Computed values

Formula  Space group  Method  Calculated band gap by G0W0 [eV]
LiTlBa2Mg4Cr2O24P4  R3, No. 146  G0W0@r²SCAN  5.17